When interstitial carbon near the interface between amorphous SiO₂ and the underlying amorphous InGaZnO₄ (1.4 Å past interface 2 into the amorphous InGaZnO₄, for q = +2 bound to 1 Ga + 2 O, for q = 0 bound to 2 O + 1 Zn) is calculated with hybrid DFT (HSE06) (remark: one site in one model; a metastable level; includes a wider rearrangement of the stack; the defect moves or rebonds away from this site; not converged with the cell's size; this method missed its lab check; includes rebonding), the vertical charge transition level above the VBM of amorphous InGaZnO₄ (charge +1 → 0) is 3.08 eV, the structural relaxation energy after vertical charging, q = +1 to q = 0 is 1.64 eV, the vertical charge transition level above the VBM of amorphous InGaZnO₄ (charge 0 → +1) is 0.20 eV, the structural relaxation energy after vertical charging, q = 0 to q = +1 is 1.23 eV and the ΔQ (+1/0) is 13.4 amu^½ Å.